DFT results

r2SCAN ΔSCF on r2SCAN+rVV10 geometries predicts that an N atom (bonded to H and 2 C, and to Si of the surface) of intact adsorbed HNEt2 on bare Si(100) p(2×2) surface with tilted dimers (surface coverage 0.85 nm⁻²) (remark: not checked against measurements) has a core-level N 1s binding-energy shift (relative to N bonded to H and 2 C in gaseous HNEt2) of 1.61 eV, an initial-state part of the N 1s shift (relative to N bonded to H and 2 C in gaseous HNEt2) of 3.99 eV and a final-state (screening) part of the N 1s shift (relative to N bonded to H and 2 C in gaseous HNEt2) of -2.38 eV.

GGA-PBEsol gives the silicon vacancy on the silicon-terminated (001) face of RhSi in the MnP structure (unreconstructed, termination with the lowest surface energy) (remark: not checked against measurements; this ideal face wouldn't be stable in equilibrium) an effective formation energy (against the bulk, stoichiometric crystal at 300 °C) of -0.24 eV.

GGA-PBEsol predicts that AlN (wurtzite), Dy content 33.3% of cation sites (fully relaxed, single Al32Dy16N48 SQS, single domain) (remark: not checked against measurements) has a piezoelectric constant e33 of 2.07 C/m², a piezoelectric constant e31 of -0.77 C/m², a piezoelectric constant e15 of -0.40 C/m² and a piezoelectric constant e31,f of a clamped film of -1.93 C/m².

LAK on r2SCAN geometries predicts that an In atom (neighbours O at 2.07, 2.09, 2.21 and 2.37 Å; H at 1.78 Å; nearest metal Zn at 3.15 Å; 1.78 Å from the defect) at an O vacancy holding two H (charge 0; as two H on metals; the missing O was bonded to 3 In and 1 Zn; nearest metals In at 2.1 Å, In at 2.2 Å, Zn at 2.3 Å, In at 3.1 Å and In at 3.2 Å) in amorphous In-Ga-Zn oxide (In:Ga:Zn = 10:1:1) (remark: such values missed their lab check, which had only other elements; a learned potential made the glass) has a quadrupole coupling C_Q of ¹¹⁵In of 236 MHz and a field-gradient asymmetry η of 0.32.